Simulation summary

cubic RuTi [Pm-3m, #221], interstitial O, under 1 bar each of H2O and H2, if no compound forms | r2SCAN+rVV10 on rescaled r2SCAN geometries (remark: not checked against measurements) | common logarithm of the equilibrium O-to-host atom ratio in solid solution at 100 °C: -10.7 | common logarithm of the equilibrium O-to-host atom ratio in solid solution at 400 °C: -6.7 | common logarithm of the equilibrium O-to-host atom ratio in solid solution at 800 °C: -4.7
cubic platinum dialuminide (PtAl2) [Fm-3m, #225], interstitial O, under 1 bar each of H2O and H2, if no compound forms | r2SCAN+rVV10 on rescaled r2SCAN geometries (remark: not checked against measurements; the lowest interstitial has a host atom off its site, which may take a high barrier to reach; in the undisturbed crystal it would dissolve less, bind to vacancies more strongly and perhaps move faster; beyond the dilute limit, so only a formal value) | common logarithm of the equilibrium O-to-host atom ratio in solid solution at 100 °C: 1.4 | common logarithm of the equilibrium O-to-host atom ratio in solid solution at 400 °C: 0.5 | common logarithm of the equilibrium O-to-host atom ratio in solid solution at 800 °C: 0.3